DFT results

crystal & system & functional & remark & result \\
\hline
amorphous Al$_{2}$O$_{3}$ with 7.2 OH/nm² & MoO2Cl2 adsorbed on a full inhibitor layer of isopropanol (bound by iPrOH + OH* → C3H7O* + H2O; 3.6 per nm²), less one molecule per cell,, cell footprint 1.11 nm², gas pressure set to 10 Pa & transition-state theory on optB88-vdW//r²SCAN+rVV10 & not checked against measurements; one patch of a glass that a learned potential made; the slab has a lower form; with estimated vibrations & log10 of the equilibrium fractional coverage by the intact molecule, ignoring reactions (400 °C) -4.5 \\
clean (110) facet of W & tetrakis(ethylmethylamido)hafnium adsorbed on a full inhibitor layer of butylphosphonic acid (bound by BuPO3H2 → PC4H10O3* + ½ H2; 5.4 per nm²), less one molecule per cell,, A = 1.48 nm² per cell & rev-vdW-DF2//r²SCAN+rVV10 & not checked against measurements; the reference layer relaxed to a lower form & molecular adsorption energy (negative if bound) -0.61 eV \\
zincblende GeSi & Zr substituting for Ge, ordered host, charge-neutral defect with zirconium relaxed off-center & HSE06 (partly with r²SCAN force constants) + T-matrix and Boltzmann transport & the same calculation in r2SCAN missed its lab check; from a small supercell, whose images affect the defect strongly; the real, disordered material conducts heat much less well & lattice thermal conductivity at 300 K (1e17 defects/cm³) 132 W/(m K); lattice thermal conductivity at 300 K (1e18 defects/cm³) 126 W/(m K); lattice thermal conductivity at 300 K (1e19 defects/cm³) 95.4 W/(m K); lattice thermal conductivity at 300 K (1e20 defects/cm³) 43.3 W/(m K); lattice thermal conductivity at 300 K (1e21 defects/cm³) 14.6 W/(m K) \\
dissociation of adsorbed CH3CH2C(O)CHCCHCH into adsorbed CH3CH2C(O)CHCCHC and H on Ir(211) & - & harmonic transition-state theory on rev-vdW-DF2 & this method missed its lab check on barriers & log10 of the forward rate constant in s⁻¹ (200 °C) 6.3; log10 of the forward rate constant in s⁻¹ (300 °C) 7.5; log10 of the forward rate constant in s⁻¹ (400 °C) 8.4; log10 of the backward rate constant in s⁻¹ (300 °C, per site at unit coverages) 4.3 \\